{"formula": "Cd4Zn2Se5Te", "sg": "P3m1", "case": "neutral Zn-on-Cd antisite (site 3 of 4), 36-atom cell", "xc": "HSE06 hybrid DFT", "mean radial displacement of the defect's first coordination shell (positive outward) [Å]": -0.142, "largest displacement of a host atom [Å]": 0.204}
{"formula": "InSbSe2", "sg": "R-3m", "case": "(11-20) facet, 6.2 Å film", "xc": "DFT (PBEsol)", "vacuum work function [eV]": 4.0}
{"formula": "Ti3VFe4", "sg": "P4/mmm", "case": "(110) surface, 10.2 Å film", "xc": "DFT (PBEsol)", "vacuum work function [eV]": 4.6}
{"formula": "Ga2TeSe", "sg": "Pnma", "case": "sheet, 2 layers", "xc": "PET-OMat-S+D3(BJ) (machine-learned potential)", "energy of cleavage [J m⁻²]": 0.3}
{"formula": "strontium molybdate(VI)", "sg": "P21/c", "case": "(001) facet, 7.0 Å film", "xc": "HSE06 hybrid DFT", "electron affinity (EA) [eV]": 2.7}
{"formula": "In5AlGa6Zn4", "sg": "C2/m", "xc": "DFT (PBEsol)", "ρ_calc [g/cm³]": 6.921, "average distance from each atom to its closest neighbor [Å]": 2.877, "cell length a [Å]": 6.079, "b lattice parameter [Å]": 16.64, "cell parameter along the c axis [Å]": 6.091, "lattice angle β of the conventional cell [deg]": 93.92}
{"formula": "Al2NiRu2", "sg": "I4mm", "case": "(110) facet, 4.2 Å film", "xc": "optB86b-vdW", "remark": "doubtful: it includes the strain energy of another functional's geometry", "surface energy γ [J m⁻²]": 2.3}
{"formula": "TaHf4Se10", "sg": "P-3m1", "xc": "r2SCAN+D3(BJ)", "formation energy per atom [eV/atom]": -1.4}